Relaxed structures from a DFT study of atomic N adsorbed on chlorinated α-Al2O3(0001), with 5.1 terminal Cl and 5.1 bridging OH per nm²

They can include metastable forms and reference structures, such as a clean host or a free molecule. Learned potentials proposed many of the starting structures, and made any amorphous part.

A slab (Al56Cl14H14NO84, net moment 1 μB), relaxed in r2SCAN+rVV10 with the first 49 atoms held:
169
Lattice="12.5758 0 0 -6.2879 10.891 0 0 0 29" pbc="T T F"
Cl 7.958 1.451 5
Cl 3.473 2.996 5
Cl -1.035 4.543 5
Cl 7.07 6.114 5
Cl 2.557 7.667 5
Cl -1.926 9.218 5
Cl 6.163 10.778 5.001
H 1.761 1.189 6.833
H 9.84 2.751 6.829
H 5.354 4.301 6.833
H 0.86 5.86 6.831
H -3.632 7.416 6.831
H 4.453 8.972 6.831
H -0.038 10.528 6.832
Al 7.937 1.525 7.087
Al 3.446 3.079 7.087
Al -1.046 4.635 7.087
Al 7.04 6.192 7.087
Al 2.547 7.748 7.087
Al -1.944 9.303 7.087
Al 6.141 10.86 7.087
O 1.212 1.088 7.631
O 9.296 2.645 7.631
O 4.805 4.2 7.631
O 0.312 5.756 7.629
O -4.177 7.312 7.631
O 3.905 8.868 7.629
O -0.585 10.424 7.63
O 10.987 0.624 7.8
O 3.785 1.535 7.829
O 6.496 2.179 7.801
O -0.706 3.09 7.828
O 2.005 3.735 7.8
O 7.378 4.646 7.828
O -2.487 5.291 7.801
O 2.886 6.202 7.827
O 5.598 6.847 7.8
O -1.605 7.758 7.828
O 1.106 8.403 7.801
O 6.479 9.314 7.828
O -3.385 9.959 7.801
O 1.988 10.87 7.827
Al 5.338 1.126 8.641
Al 0.847 2.682 8.64
Al 8.931 4.238 8.641
Al 4.44 5.794 8.639
Al -0.051 7.349 8.64
Al -4.543 8.906 8.641
Al 3.542 10.462 8.64
Al 2.737 0.518 8.988
Al 10.818 2.078 8.983
Al 6.329 3.632 8.989
Al 1.833 5.189 8.986
Al -2.656 6.747 8.987
Al 5.43 8.297 8.983
Al 0.935 9.856 8.984
O 4.31 0.081 9.882
O 6.748 0.552 9.916
O 9.608 0.968 9.926
O -0.189 1.634 9.886
O 2.253 2.1 9.911
O 5.12 2.523 9.928
O 7.902 3.192 9.889
O 10.341 3.655 9.917
O 0.619 4.063 9.922
O 3.409 4.746 9.878
O 5.851 5.216 9.914
O 8.714 5.628 9.927
O -1.09 6.304 9.876
O 1.355 6.775 9.9
O 4.219 7.189 9.919
O 7.003 7.855 9.88
O -3.138 8.328 9.909
O -0.272 8.749 9.918
O 2.509 9.417 9.879
O 4.947 9.876 9.903
O -4.761 10.299 9.918
Al 8.07 1.56 10.741
Al 3.575 3.114 10.733
Al -0.919 4.679 10.73
Al 7.182 6.23 10.733
Al 2.675 7.78 10.735
Al -1.809 9.335 10.743
Al 6.28 10.881 10.719
Al 5.41 1.036 11.248
Al 0.907 2.588 11.246
Al 4.508 5.703 11.236
Al 0.007 7.266 11.248
Al 3.595 10.353 11.231
Al 9 4.154 11.263
Al -4.455 8.789 11.258
O 11.227 0.463 12.04
O 0.224 5.601 12.023
O 2.974 6.304 12.043
O -1.529 7.87 12.045
O 8.365 0.085 12.069
O 1.089 0.955 12.101
O 3.869 1.633 12.062
O 6.742 2.062 12.083
O 9.189 2.529 12.129
O -0.639 3.175 12.109
O 2.241 3.597 12.064
O 4.68 4.08 12.109
O 7.454 4.742 12.075
O -2.26 5.124 12.101
O 5.828 6.719 12.065
O 8.292 7.171 12.122
O 1.34 8.281 12.063
O 3.773 8.739 12.098
O 6.567 9.399 12.05
O -3.151 9.834 12.068
O -0.706 10.31 12.109
Al 10.761 1.995 12.929
Al 2.666 0.513 13
Al 6.243 3.642 13.008
Al 1.774 5.199 12.976
Al 5.336 8.303 12.991
Al 0.855 9.858 13.018
Al -2.667 6.704 13.158
Al 8.147 1.503 13.349
Al 3.642 3.03 13.333
Al -0.802 4.701 13.318
Al 7.213 6.181 13.303
Al 2.724 7.696 13.341
Al -1.74 9.238 13.332
Al -6.216 10.778 13.317
O 9.709 1.081 14.144
O 0.724 4.176 14.14
O 4.29 7.285 14.147
O 6.993 0.442 14.194
O 2.496 1.976 14.199
O 5.193 2.618 14.157
O 6.09 5.108 14.216
O 8.692 5.774 14.228
O -1.229 6.172 14.214
O 1.56 6.638 14.15
O -2.909 8.232 14.207
O -0.195 8.84 14.157
O 5.168 9.765 14.164
O -4.682 10.398 14.163
O -0.31 1.476 14.317
O -1.883 3.518 14.283
O 3.276 4.628 14.325
O 6.838 7.767 14.334
O -2.115 10.847 14.345
O 7.75 3.072 14.448
O 2.379 9.284 14.38
Al 1.032 2.621 14.849
Al 0.03 7.216 14.846
Al 5.525 1.062 14.886
Al 4.616 5.749 14.905
Al -4.36 8.851 14.906
Al 3.731 10.416 14.89
H 11.798 1.279 15.148
H 2.701 4.567 15.108
H 6.28 7.679 15.126
H -2.653 10.722 15.145
H 7.154 2.784 15.165
H 1.814 9.115 15.159
Al 8.507 4.507 15.354
N 10.268 3.787 15.506
H -1.532 3.809 16.182
Cl 0.728 2.694 16.935
Cl 0.245 7.387 16.939
Cl 5.522 1.168 16.975
Cl 4.388 5.825 16.979
Cl -4.473 8.902 16.994
Cl 3.846 10.633 16.969
Cl 7.724 4.629 17.269

A slab (Al56Cl14H14NO84, net moment 3 μB), relaxed in r2SCAN+rVV10 with the first 49 atoms held:
169
Lattice="12.5758 0 0 -6.2879 10.891 0 0 0 29" pbc="T T F"
Cl 7.958 1.451 5
Cl 3.473 2.996 5
Cl -1.035 4.543 5
Cl 7.07 6.114 5
Cl 2.557 7.667 5
Cl -1.926 9.218 5
Cl 6.163 10.778 5.001
H 1.761 1.189 6.833
H 9.84 2.751 6.829
H 5.354 4.301 6.833
H 0.86 5.86 6.831
H -3.632 7.416 6.831
H 4.453 8.972 6.831
H -0.038 10.528 6.832
Al 7.937 1.525 7.087
Al 3.446 3.079 7.087
Al -1.046 4.635 7.087
Al 7.04 6.192 7.087
Al 2.547 7.748 7.087
Al -1.944 9.303 7.087
Al 6.141 10.86 7.087
O 1.212 1.088 7.631
O 9.296 2.645 7.631
O 4.805 4.2 7.631
O 0.312 5.756 7.629
O -4.177 7.312 7.631
O 3.905 8.868 7.629
O -0.585 10.424 7.63
O 10.987 0.624 7.8
O 3.785 1.535 7.829
O 6.496 2.179 7.801
O -0.706 3.09 7.828
O 2.005 3.735 7.8
O 7.378 4.646 7.828
O -2.487 5.291 7.801
O 2.886 6.202 7.827
O 5.598 6.847 7.8
O -1.605 7.758 7.828
O 1.106 8.403 7.801
O 6.479 9.314 7.828
O -3.385 9.959 7.801
O 1.988 10.87 7.827
Al 5.338 1.126 8.641
Al 0.847 2.682 8.64
Al 8.931 4.238 8.641
Al 4.44 5.794 8.639
Al -0.051 7.349 8.64
Al -4.543 8.906 8.641
Al 3.542 10.462 8.64
Al 2.735 0.52 8.987
Al 10.819 2.076 8.986
Al 6.328 3.631 8.987
Al 1.837 5.187 8.985
Al -2.656 6.744 8.985
Al 5.429 8.3 8.986
Al 0.938 9.855 8.985
O 4.309 0.077 9.879
O 6.748 0.545 9.914
O 9.611 0.965 9.926
O -0.185 1.634 9.882
O 2.254 2.102 9.912
O 5.12 2.52 9.922
O 7.902 3.189 9.882
O 10.339 3.657 9.913
O 0.626 4.075 9.923
O 3.41 4.745 9.878
O 5.848 5.215 9.912
O 8.711 5.632 9.922
O -1.083 6.302 9.878
O 1.356 6.768 9.909
O 4.219 7.188 9.921
O 7.001 7.859 9.88
O -3.136 8.326 9.911
O -0.272 8.743 9.921
O 2.512 9.415 9.878
O 4.951 9.884 9.915
O -4.763 10.3 9.925
Al 12.563 0.005 10.743
Al 8.072 1.557 10.741
Al 3.58 3.114 10.734
Al -0.913 4.672 10.736
Al 7.173 6.228 10.734
Al 2.679 7.783 10.732
Al -1.81 9.338 10.736
Al 5.411 1.028 11.245
Al 0.914 2.588 11.246
Al 9 4.139 11.245
Al 4.509 5.697 11.243
Al 0.017 7.252 11.242
Al -4.476 8.811 11.245
Al 3.613 10.365 11.246
O 8.365 0.07 12.063
O 11.222 0.49 12.084
O 1.084 0.955 12.103
O 3.872 1.624 12.05
O 6.736 2.043 12.07
O 9.174 2.509 12.115
O -0.628 3.179 12.061
O 2.242 3.601 12.068
O 4.682 4.066 12.1
O 7.461 4.735 12.056
O -2.252 5.154 12.068
O 0.187 5.622 12.1
O 2.969 6.287 12.057
O 5.833 6.713 12.068
O 8.271 7.18 12.099
O -1.523 7.848 12.055
O 1.342 8.263 12.059
O 3.785 8.733 12.1
O 6.562 9.407 12.065
O -3.148 9.824 12.068
O -0.707 10.288 12.104
Al 2.661 0.512 12.992
Al 10.744 2.071 13.011
Al 6.254 3.624 12.997
Al 1.758 5.178 13.005
Al -2.732 6.739 12.996
Al 5.353 8.295 13.005
Al 0.867 9.842 13.003
Al 8.144 1.46 13.346
Al 3.655 3.019 13.331
Al -0.85 4.577 13.334
Al 7.237 6.133 13.331
Al 2.748 7.681 13.325
Al -1.74 9.243 13.336
Al -6.232 10.807 13.349
O 0.699 4.164 14.146
O 8.79 5.723 14.144
O 6.984 0.41 14.184
O 9.698 1.047 14.184
O 2.498 1.96 14.161
O 5.205 2.604 14.151
O -2.006 3.528 14.194
O 6.083 5.079 14.177
O 1.592 6.636 14.18
O 4.298 7.274 14.152
O -2.9 8.192 14.179
O -0.191 8.825 14.154
O 5.189 9.753 14.198
O -4.677 10.386 14.155
O -1.215 6.169 14.349
O 2.368 9.276 14.31
O -0.286 1.514 14.386
O 7.776 3.053 14.364
O 3.285 4.601 14.369
O 6.873 7.722 14.358
O -2.103 10.833 14.358
Al 5.542 1.063 14.899
Al 1.082 2.638 14.896
Al 9.123 4.188 14.897
Al 4.641 5.731 14.897
Al 0.149 7.282 14.898
Al -4.342 8.842 14.896
Al 3.728 10.374 14.902
H 1.858 9.161 15.132
H 11.71 1.447 15.171
H 7.221 2.952 15.158
H 2.772 4.454 15.187
H -1.757 6.068 15.151
H 6.335 7.606 15.162
H -2.655 10.728 15.153
Cl 5.543 1.161 16.985
N 11.007 2.039 16.975
Cl 1.396 2.906 16.953
Cl 9.044 4.364 16.983
Cl 4.672 5.835 16.983
Cl 0.103 7.335 16.985
Cl -4.355 8.93 16.984
Cl 3.509 10.17 16.979

A slab (Al56Cl14H14NO84, net moment 1 μB), relaxed in r2SCAN+rVV10 with the first 49 atoms held:
169
Lattice="12.5758 0 0 -6.2879 10.891 0 0 0 29" pbc="T T F"
Cl 7.958 1.451 5
Cl 3.473 2.996 5
Cl -1.035 4.543 5
Cl 7.07 6.114 5
Cl 2.557 7.667 5
Cl -1.926 9.218 5
Cl 6.163 10.778 5.001
H 1.761 1.189 6.833
H 9.84 2.751 6.829
H 5.354 4.301 6.833
H 0.86 5.86 6.831
H -3.632 7.416 6.831
H 4.453 8.972 6.831
H -0.038 10.528 6.832
Al 7.937 1.525 7.087
Al 3.446 3.079 7.087
Al -1.046 4.635 7.087
Al 7.04 6.192 7.087
Al 2.547 7.748 7.087
Al -1.944 9.303 7.087
Al 6.141 10.86 7.087
O 1.212 1.088 7.631
O 9.296 2.645 7.631
O 4.805 4.2 7.631
O 0.312 5.756 7.629
O -4.177 7.312 7.631
O 3.905 8.868 7.629
O -0.585 10.424 7.63
O 10.987 0.624 7.8
O 3.785 1.535 7.829
O 6.496 2.179 7.801
O -0.706 3.09 7.828
O 2.005 3.735 7.8
O 7.378 4.646 7.828
O -2.487 5.291 7.801
O 2.886 6.202 7.827
O 5.598 6.847 7.8
O -1.605 7.758 7.828
O 1.106 8.403 7.801
O 6.479 9.314 7.828
O -3.385 9.959 7.801
O 1.988 10.87 7.827
Al 5.338 1.126 8.641
Al 0.847 2.682 8.64
Al 8.931 4.238 8.641
Al 4.44 5.794 8.639
Al -0.051 7.349 8.64
Al -4.543 8.906 8.641
Al 3.542 10.462 8.64
Al 2.736 0.521 8.986
Al 10.819 2.078 8.984
Al 6.323 3.633 8.985
Al 1.838 5.188 8.988
Al -2.655 6.744 8.985
Al 5.428 8.299 8.986
Al 0.939 9.853 8.988
O 4.308 0.075 9.881
O 6.748 0.543 9.915
O 9.611 0.966 9.927
O -0.185 1.633 9.884
O 2.254 2.097 9.909
O 5.117 2.511 9.917
O 7.9 3.192 9.879
O 10.341 3.66 9.915
O 0.624 4.075 9.917
O 3.406 4.746 9.876
O 5.849 5.219 9.903
O 8.71 5.633 9.924
O -1.083 6.303 9.882
O 1.354 6.772 9.911
O 4.22 7.193 9.918
O 7.002 7.861 9.881
O -3.135 8.323 9.914
O -0.271 8.743 9.924
O 2.513 9.415 9.884
O 4.951 9.886 9.916
O -4.763 10.3 9.928
Al 12.564 0.003 10.739
Al 8.067 1.56 10.733
Al 3.579 3.113 10.746
Al -0.903 4.677 10.732
Al 7.165 6.229 10.736
Al 2.683 7.777 10.742
Al -1.807 9.334 10.733
Al 5.403 1.032 11.244
Al 0.918 2.589 11.236
Al 8.996 4.15 11.235
Al 4.498 5.695 11.243
Al -4.477 8.808 11.245
Al 3.611 10.365 11.245
Al 0.03 7.241 11.258
O 4.7 4.044 12.038
O 2.966 6.318 12.043
O 8.364 0.075 12.068
O 11.228 0.497 12.082
O 1.089 0.962 12.12
O 3.872 1.624 12.067
O 6.737 2.041 12.071
O 9.166 2.521 12.101
O -0.624 3.18 12.06
O 2.22 3.576 12.066
O 7.462 4.74 12.055
O -2.257 5.159 12.068
O 0.204 5.618 12.119
O 5.829 6.713 12.067
O 8.265 7.18 12.108
O -1.518 7.846 12.065
O 1.34 8.28 12.077
O 3.785 8.748 12.115
O 6.561 9.406 12.066
O -3.147 9.818 12.069
O -0.707 10.291 12.11
Al 2.676 0.511 12.992
Al 10.732 2.085 12.97
Al 6.236 3.635 12.972
Al -2.745 6.74 12.995
Al 5.346 8.283 13.013
Al 0.863 9.852 12.999
Al 1.838 5.161 13.105
Al 8.136 1.473 13.337
Al -0.855 4.599 13.311
Al 7.213 6.124 13.343
Al 2.753 7.69 13.34
Al -1.741 9.237 13.333
Al -6.225 10.801 13.341
Al 3.65 3.076 13.357
O 5.217 2.607 14.147
O 6.992 0.416 14.2
O 9.706 1.071 14.154
O 2.534 1.94 14.215
O -2 3.527 14.178
O 0.646 4.196 14.194
O 3.24 4.596 14.204
O 6.051 5.072 14.17
O 8.778 5.722 14.164
O 1.586 6.672 14.202
O 4.296 7.267 14.168
O -2.906 8.192 14.188
O -0.191 8.843 14.179
O 5.196 9.755 14.197
O -4.675 10.384 14.157
O -1.237 6.182 14.337
O -2.103 10.822 14.346
O -0.257 1.514 14.423
O 7.779 3.061 14.369
O 6.864 7.712 14.37
O 2.395 9.297 14.372
Al 1.108 2.668 14.789
Al 4.501 5.629 14.834
Al 5.53 1.062 14.875
Al 9.13 4.176 14.878
Al 0.131 7.283 14.889
Al -4.357 8.836 14.89
Al 3.752 10.414 14.886
H 11.677 1.45 15.149
H 7.161 3.001 15.116
H -1.79 6.092 15.132
H 6.285 7.562 15.139
H 1.823 9.192 15.149
H -2.642 10.7 15.146
N 1.091 2.906 16.71
Cl 5.422 1.119 16.978
Cl 9.205 4.276 16.992
Cl 4.602 5.717 16.954
Cl 0.018 7.241 16.992
Cl -4.327 8.986 16.987
Cl 3.806 10.599 16.985
H 1.839 3.253 17.315
Cl -0.358 2.97 17.462

A slab (Al56Cl14H14NO84, net moment 3 μB), relaxed in r2SCAN+rVV10 with the first 49 atoms held:
169
Lattice="12.5758 0 0 -6.2879 10.891 0 0 0 29" pbc="T T F"
Cl 7.958 1.451 5
Cl 3.473 2.996 5
Cl -1.035 4.543 5
Cl 7.07 6.114 5
Cl 2.557 7.667 5
Cl -1.926 9.218 5
Cl 6.163 10.778 5.001
H 1.761 1.189 6.833
H 9.84 2.751 6.829
H 5.354 4.301 6.833
H 0.86 5.86 6.831
H -3.632 7.416 6.831
H 4.453 8.972 6.831
H -0.038 10.528 6.832
Al 7.937 1.525 7.087
Al 3.446 3.079 7.087
Al -1.046 4.635 7.087
Al 7.04 6.192 7.087
Al 2.547 7.748 7.087
Al -1.944 9.303 7.087
Al 6.141 10.86 7.087
O 1.212 1.088 7.631
O 9.296 2.645 7.631
O 4.805 4.2 7.631
O 0.312 5.756 7.629
O -4.177 7.312 7.631
O 3.905 8.868 7.629
O -0.585 10.424 7.63
O 10.987 0.624 7.8
O 3.785 1.535 7.829
O 6.496 2.179 7.801
O -0.706 3.09 7.828
O 2.005 3.735 7.8
O 7.378 4.646 7.828
O -2.487 5.291 7.801
O 2.886 6.202 7.827
O 5.598 6.847 7.8
O -1.605 7.758 7.828
O 1.106 8.403 7.801
O 6.479 9.314 7.828
O -3.385 9.959 7.801
O 1.988 10.87 7.827
Al 5.338 1.126 8.641
Al 0.847 2.682 8.64
Al 8.931 4.238 8.641
Al 4.44 5.794 8.639
Al -0.051 7.349 8.64
Al -4.543 8.906 8.641
Al 3.542 10.462 8.64
Al 2.735 0.52 8.987
Al 10.819 2.077 8.985
Al 6.328 3.632 8.986
Al 1.837 5.188 8.986
Al -2.655 6.744 8.986
Al 5.429 8.3 8.986
Al 0.938 9.855 8.986
O 4.308 0.078 9.88
O 6.746 0.546 9.912
O 9.61 0.964 9.923
O -0.184 1.634 9.879
O 2.255 2.102 9.912
O 5.119 2.52 9.924
O 7.901 3.19 9.88
O 10.339 3.658 9.912
O 0.627 4.076 9.923
O 3.41 4.746 9.879
O 5.848 5.214 9.912
O 8.711 5.632 9.924
O -1.082 6.302 9.879
O 1.357 6.769 9.912
O 4.22 7.188 9.922
O 7.002 7.858 9.88
O -3.135 8.325 9.913
O -0.271 8.743 9.923
O 2.511 9.414 9.879
O 4.95 9.881 9.912
O -4.763 10.299 9.923
Al 12.562 0.003 10.736
Al 8.071 1.559 10.736
Al 3.58 3.115 10.736
Al -0.912 4.671 10.736
Al 7.173 6.227 10.737
Al 2.681 7.783 10.736
Al -1.81 9.338 10.736
Al 5.408 1.03 11.245
Al 0.916 2.585 11.244
Al 9.001 4.141 11.245
Al 4.51 5.697 11.244
Al 0.018 7.253 11.244
Al -4.473 8.809 11.245
Al 3.611 10.365 11.244
O 8.36 0.068 12.058
O 11.224 0.488 12.069
O 1.087 0.955 12.102
O 3.868 1.624 12.058
O 6.733 2.044 12.069
O 9.172 2.51 12.103
O -0.623 3.18 12.058
O 2.241 3.599 12.069
O 4.681 4.066 12.103
O 7.462 4.736 12.059
O -2.25 5.155 12.069
O 0.189 5.622 12.102
O 2.97 6.292 12.058
O 5.834 6.711 12.069
O 8.273 7.178 12.103
O -1.521 7.847 12.058
O 1.343 8.267 12.069
O 3.782 8.734 12.102
O 6.563 9.403 12.058
O -3.148 9.823 12.069
O -0.709 10.29 12.103
Al 2.659 0.513 13.001
Al 10.744 2.068 13.001
Al 6.252 3.624 13.001
Al 1.761 5.18 13.001
Al -2.73 6.736 13.001
Al 5.354 8.292 13.001
Al 0.863 9.848 13.001
Al 8.14 1.463 13.336
Al 3.649 3.019 13.336
Al -0.843 4.575 13.335
Al 7.242 6.131 13.337
Al 2.75 7.687 13.335
Al -1.741 9.243 13.336
Al -6.233 10.799 13.336
O 6.983 0.412 14.182
O 9.692 1.05 14.154
O 2.491 1.968 14.181
O 5.2 2.606 14.154
O -2 3.523 14.181
O 0.709 4.161 14.154
O 6.084 5.08 14.183
O 8.794 5.717 14.155
O 1.593 6.635 14.181
O 4.303 7.274 14.154
O -2.898 8.191 14.182
O -0.189 8.829 14.154
O 5.186 9.747 14.181
O -4.681 10.385 14.153
O -0.31 1.499 14.357
O 7.774 3.054 14.358
O 3.282 4.61 14.355
O -1.208 6.166 14.357
O 6.877 7.722 14.359
O 2.385 9.278 14.357
O -2.106 10.834 14.358
Al 5.541 1.063 14.898
Al 1.049 2.619 14.898
Al 9.134 4.174 14.898
Al 4.641 5.73 14.897
Al 0.151 7.286 14.898
Al -4.339 8.844 14.898
Al 3.744 10.398 14.898
H 11.723 1.39 15.157
H 7.232 2.945 15.158
H 2.74 4.502 15.157
H -1.751 6.057 15.158
H 6.332 7.614 15.158
H 1.842 9.169 15.157
H -2.649 10.724 15.159
Cl 5.537 1.15 16.985
Cl 1.042 2.704 16.985
Cl 9.131 4.256 16.985
Cl 4.623 5.811 16.984
Cl 0.143 7.37 16.985
Cl -4.339 8.938 16.985
Cl 3.739 10.482 16.985
N 7.317 6.34 19.112
